Task: estimate the HSE06 on r2SCAN geometries result for an O atom (bonded to 1 In and 2 Ga at 1.84 to 2.14 Å) in amorphous InGaZnO_x (In/Ga/Zn molar ratio 2/2/1) (defect-free quenched configuration #4) (remark: such values missed their lab check; a learned potential made the glass).
Answer: ¹⁷O quadrupolar coupling constant C_Q 5.72 MHz

Task: estimate the r²SCAN result for the bcc Mo(110) / 7.1 O atoms per nm² / bcc W(110) junction (listed from the bottom up, strained by up to 0.3%, close-packed rows parallel) (remark: an idealized interface).
Answer: mean Bader partial charge of O in the interlayer -1.21 e, minimum O-Mo internuclear distance 1.98 angstrom and minimum O-W internuclear distance 2.06 angstrom